r2SCAN+rVV10 on r2SCAN geometries gives an additional rhodium atom in the amorphous TeO2 matrix (charge state q = +2, electron chemical potential at midgap, average over the cells' most stable sites) (remark: not checked against measurements; a learned potential made the glass) an E_sol (ref. bulk Rh) of 1.40 eV and an incorporation energy relative to an isolated Rh atom of -4.38 eV.
r²SCAN gives interstitial O in amorphous Ga-Zn-O with an Ga/Zn atomic ratio of 2/1 (at a site where it rests at charge 0 as a peroxide ion, with O bonded to Ga at 1.96 Å, Zn at 2.02 Å, and O bonded to Zn at 1.98 Å, Ga at 1.98 Å, Fermi level at the conduction band minimum, against ½O2) (remark: a learned potential made the glass; not checked against measurements, and a related check on crystals missed; a single hole may be bound too weakly; one site in one model; includes a lasting rearrangement of the glass) a formation energy at charge -1 of -0.37 eV.
PBEsol ΔSCF on r2SCAN+rVV10 geometries gives a surface Hf atom (bonded to 4 F and O, and to O and C of the adsorbate; 0.2 Å below the adsorbate-free surface's top heavy atom) beside intact adsorbed AlMe2(OiPr) on fluorinated (-111) face of monoclinic-phase HfO2 carrying 18.3 fluorine atoms per square nanometer (adsorption density 0.76 nm⁻²) (remark: its lab check passed, but had no case like this; the surface is metastable, as it has a lower form; a bond of the surface opens; less sure, as electrons probably drifted into a level that the hole pulls down; less sure for a transition metal in a compound) a Hf 4f7/2 core-level shift with respect to the substrate line of 1.15 eV.
DD-r2SCAN + one-dimensional multiphonon theory with HSE06 coupling predicts that an Al vacancy defect (Vac_Al) in θ-Al2O3 (4-fold O-coordinated Al site, mean distance 1.77 Å, total magnetic moment 3 μB for q = +2 and 2 μB for q = +1) (remark: the same atoms are lower as another defect; the spin is unsure; the repulsion is overstated; such values missed their lab check badly, and real capture can be far faster) has a hole capture cross-section σ_p at 300 K via direct multiphonon emission, defect charge q = +1 before capture of 8.1e-21 cm².
PBEsol on r2SCAN+rVV10 geometries gives anatase TiO2 with 1 B for Ti and 1 F for O in 16 formula units (lowest arrangement found, stress-free, space group P1, the ideal anatase cell's axes a ≤ b) (remark: this method missed its lab check) an ε_∞ along a of 6.43, an ε^∞_bb of 6.22 and an ε_∞ (E ∥ c) of 6.00.
PBEsol ΔSCF on r2SCAN+rVV10 geometries gives an O atom (bonded to H and C) of intact adsorbed HCOOH on bare In0.5Ga0.5As(110) (coverage 0.69 per nm²) (remark: not checked against measurements; the alloy is an ordered stand-in; less sure, as electrons probably drifted into a level that the hole pulls down) an O 1s core-electron binding energy shift (ΔCEBE) relative to the O with bonded neighbours H and C in HCOOH vapour of -1.92 eV.
RPBE on rescaled rev-vdW-DF2 geometries predicts that Ir on one N site 4.3 Å below the TiN(100) surface (remark: the same calculation in rev-vdW-DF2 missed its lab check on pure metals) has a ΔE_sub for Ir replacing N, bulk Ir and gas-phase NH3 − 3/2 H2 references of 6.23 eV.
r²SCAN gives AsIn (space group F-43m) (uniaxial tension along [111] superimposed on a constant hydrostatic pressure of 8 GPa, other stress components relaxed, stress and strain relative to the hydrostatic state) a d(In–As) of the most stretched bond at tensile strain ε = 27.5% of 2.984 angstrom and a d(In–As) of the most stretched bond at tensile strain ε = 30% of 3.001 angstrom.